First-principles data

compound & symmetry & method & result & expt. \\
\hline
Mn$_{13}$Fe$_{11}$O$_{32}$ & No. 2 & r2SCAN+U & crystallographic density D$_x$ 4.90 g/cc; E$_{hull}$ (compound itself excluded from the hull) 12 meV per atom & - \\
Y$_2$Si & No. 63 & DFT-r2SCAN & crystallographic density D$_x$ 4.36 g/cc; E$_{hull}$ (compound itself excluded from the hull) 80 meV per atom; cohesive energy 4.93 eV atom⁻¹; D(E$_F$) 0.27 per eV per atom & - \\
SrCaAl$_2$Si$_2$N$_6$ & No. 1 & rev-vdW-DF2 & crystallographic density D$_x$ 3.68 g/cc; E$_{hull}$ (compound itself excluded from the hull) 9 meV per atom & - \\
rhombohedral FeF$_3$ & - & r2SCAN+rVV10 & crystallographic density D$_x$ 3.88 g/cc; E$_{hull}$ (compound itself excluded from the hull) -259 meV per atom; cohesive energy 4.54 eV atom⁻¹ & density = 3.52 g/cm³ (293 K), cohesive energy = 4.25 eV per atom (heats of formation) \\
ThPd$_5$Ag$_2$ & No. 139 & DFT-r2SCAN & crystallographic density D$_x$ 11.81 g/cc; E$_{hull}$ (compound itself excluded from the hull) -15 meV per atom; cohesive energy 4.58 eV atom⁻¹; D(E$_F$) 0.20 per eV per atom & - \\
alpha-ThSi2-type LaGe$_2$ & No. 141 & DFT-r2SCAN & crystallographic density D$_x$ 6.52 g/cc; E$_{hull}$ (compound itself excluded from the hull) 16 meV per atom; cohesive energy 4.64 eV atom⁻¹; D(E$_F$) 0.39 per eV per atom & density = 7.059 g/cm³ (α-ThSi2 type, pycnometric) \\
SrMgCl$_4$ & No. 88 & DFT-r2SCAN & crystallographic density D$_x$ 2.69 g/cc; E$_{hull}$ (compound itself excluded from the hull) 26 meV per atom; cohesive energy 3.93 eV atom⁻¹ & - \\
Li$_2$MgTiO$_4$ & No. 119 & r2SCAN+rVV10 & crystallographic density D$_x$ 3.55 g/cc; E$_{hull}$ (compound itself excluded from the hull) 28 meV per atom; cohesive energy 5.59 eV atom⁻¹ & - \\
Gd2Ti2O7 & Fd-3m & DFT-r2SCAN & crystallographic density D$_x$ 6.58 g/cc; E$_{hull}$ (compound itself excluded from the hull) -7 meV per atom; cohesive energy 6.98 eV atom⁻¹ & density = 6660 kg/m³, or 6.66 g/cm³ \\
Ga$_4$Cr$_2$O$_9$ & No. 165 & DFT-r2SCAN & crystallographic density D$_x$ 6.03 g/cc; E$_{hull}$ (compound itself excluded from the hull) 28 meV per atom; cohesive energy 5.10 eV atom⁻¹ & - \\
Bi$_4$SeS$_2$ & No. 166 & rev-vdW-DF2 & crystallographic density D$_x$ 7.97 g/cc; E$_{hull}$ (compound itself excluded from the hull) 33 meV per atom; D(E$_F$) 0.15 per eV per atom & - \\
ZrSnSe4 & Imm2 & r2SCAN+rVV10 & crystallographic density D$_x$ 5.49 g/cc; E$_{hull}$ (compound itself excluded from the hull) 58 meV per atom; cohesive energy 4.32 eV atom⁻¹ & - \\
AuCN & P6mm & rev-vdW-DF2 & crystallographic density D$_x$ 7.27 g/cc; E$_{hull}$ (compound itself excluded from the hull) 393 meV per atom & density = 7.2 g/cm³ (hexagonal, 298 K) \\
Mn$_3$ZnC & No. 221 & DFT-r2SCAN & crystallographic density D$_x$ 6.43 g/cc; E$_{hull}$ (compound itself excluded from the hull) -26 meV per atom; cohesive energy 3.87 eV atom⁻¹; D(E$_F$) 0.38 per eV per atom & - \\
RbInTe$_2$ & No. 140 & DFT-r2SCAN & crystallographic density D$_x$ 5.06 g/cc; E$_{hull}$ (compound itself excluded from the hull) -65 meV per atom; cohesive energy 2.83 eV atom⁻¹ & - \\
Tb3FeB7 & Cmcm & DFT-r2SCAN & crystallographic density D$_x$ 8.02 g/cc; E$_{hull}$ (compound itself excluded from the hull) 12 meV per atom; D(E$_F$) 0.18 per eV per atom & - \\
MgZnTi$_2$O$_6$ & No. 146 & DFT-r2SCAN & crystallographic density D$_x$ 4.55 g/cc; E$_{hull}$ (compound itself excluded from the hull) 4 meV per atom; cohesive energy 5.91 eV atom⁻¹ & - \\
Li$_2$Ti$_4$O$_9$ & No. 165 & DFT-r2SCAN & crystallographic density D$_x$ 3.85 g/cc; E$_{hull}$ (compound itself excluded from the hull) 5 meV per atom; cohesive energy 6.30 eV atom⁻¹ & - \\
Ta3Ru4Cu & Im-3m & DFT-r2SCAN & crystallographic density D$_x$ 14.06 g/cc; E$_{hull}$ (compound itself excluded from the hull) 16 meV per atom; cohesive energy 6.96 eV atom⁻¹; D(E$_F$) 0.39 per eV per atom & - \\
NdBiO$_2$Cl$_2$ & No. 99 & DFT-r2SCAN & crystallographic density D$_x$ 6.77 g/cc; E$_{hull}$ (compound itself excluded from the hull) 2 meV per atom & - \\
TaW$_4$ & No. 166 & DFT-r2SCAN & crystallographic density D$_x$ 18.75 g/cc; E$_{hull}$ (compound itself excluded from the hull) 2 meV per atom; cohesive energy 8.05 eV atom⁻¹; D(E$_F$) 0.35 per eV per atom & - \\
chalcopyrite ZnSiP$_2$ & No. 122 & r2SCAN+rVV10 & crystallographic density D$_x$ 3.44 g/cc; E$_{hull}$ (compound itself excluded from the hull) -161 meV per atom; cohesive energy 3.79 eV atom⁻¹ & density = 3.35 g/cm³ (298 K, pycnometry) \\
Zr$_2$Tc & No. 63 & DFT-r2SCAN & crystallographic density D$_x$ 7.91 g/cc; E$_{hull}$ (compound itself excluded from the hull) -6 meV per atom; cohesive energy 6.18 eV atom⁻¹; D(E$_F$) 0.67 per eV per atom & - \\
LaHgSn$_2$ & No. 123 & DFT-r2SCAN & crystallographic density D$_x$ 8.86 g/cc; E$_{hull}$ (compound itself excluded from the hull) 24 meV per atom; cohesive energy 3.28 eV atom⁻¹; D(E$_F$) 0.57 per eV per atom & - \\